First-principles data

- CsLiTlBi (R3m): DFT (LDA) calculated bandgap energy 0.35 eV
- AuI (C2/m), sheet, 1 layer: HSE06+D3(BJ) calculated bandgap energy 2.71 eV